An O atom (in O3Ru; bonded to Ru, and to 2 Ru of the surface) of the adsorbed product of the step RuO4 → RuO3* + O* on pristine Ru(0001) (coverage 0.99 × 10¹⁴ cm⁻²) was studied in RPBE ΔSCF on r2SCAN+rVV10 geometries (remark: not checked against measurements; the product may have lower forms), where its ΔEB(O 1s) relative to Ru-bonded O in RuO4 gas with the surface's pre-adsorption work function added equals -4.30 eV.
Within HSE06 ΔSCF, an O atom (bonded to 3 Al at 1.73 to 2.00 Å; 4.0 Å from the defect's centre; 2.6 Å into the amorphous Al2O3 from the interface) at interstitial H (charge -1; 0.3 Å into the amorphous ZrO2 from the interface) in a stack of amorphous ZrO2 on amorphous Al2O3 (remark: atoms' shifts narrowly missed their lab check; one small model of the interface; includes this model's interface dipole) is found to have an O 1s chemical shift from the average binding energy in the bulk-like region of the amorphous ZrO2 in the absence of the defect of 0.16 eV.